Computed values

HSEsol predicts that MnCo2In3 (P4/mmm) has a calculated VBM–CBM gap of 0.0 eV. rev-vdW-DF2 predicts that SiSbH (R3m) (remark: without LO-TO splitting) has a highest optical phonon frequency at Γ of 2071 cm-1. PET-OMat-S+D3(BJ) (machine-learned potential) gives ZnKCsSiTe4 (I222) a ΔH_f of -0.6 eV per atom. rVV10 predicts that MoNb3S5Se3 (P3m1) has an electronic DOS in a window of about ±0.4 eV centered on the Fermi energy of 0.575 states/eV per atom, a shear modulus (VRH average) of 22.48 GPa, an E_Hill of 58.68 GPa, a second-order elastic constant C11 of 156.9 GPa, a second-order elastic constant C12 of 53.26 GPa and a second-order elastic constant C13 of 11.20 GPa. PET-OMat-S (machine-learned potential) gives Sn3Cd7 (C2/m) a frequency of the lowest Γ-point optical mode (negative values denote imaginary frequencies) of 15.46 cm-1. DFT (LDA) predicts that Rb2HfCl2I4 (C2/m) (remark: doubtful: it includes the strain energy of another functional's geometry) has a ΔH_f of -1.7 eV per atom. DFT (r2SCAN) predicts that AlZnFe3Ca (P2/m) has a net magnetic moment μ of 1.3 μB per atom. DFT (r2SCAN) predicts that K2SeI4 (I4/mmm) has a harmonic mean of the directional hole effective masses of 2.925 m_e.